{"compound": "SrZn2Ga2", "space_group": "I4/mmm, No. 139", "method": "r2SCAN", "width of the photon-energy range with indefinite permittivity [eV]": 0.00, "chroma": 8, "L*": 76, "redness (a*)": -7, "CIE 1976 colour parameter b*": -4, "smallest eigenvalue of the plasma frequency tensor [eV]": 5.72}
{"compound": "Ca2CdAs2", "space_group": "Cmc21, No. 36", "method": "HSE06", "formation energy [eV per atom]": -1.04}